Simulation summary

* α-cristobalite GeO2 (P41212), (001) surface, 5.4 Å film: PBE+D3 ionization potential 7.95 eV
* Cd4As2S(11-20) (#156), 6.7 Å slab: GGA-PBE ionization potential 5.09 eV
* TiGeO4(0 1 0) (#65), 12.9 Å slab: GGA-PBEsol ionization potential 7.79 eV
* CdZnSe2(11-20) (#160), 8.3 Å slab: HSE06@PBE ionization potential 6.32 eV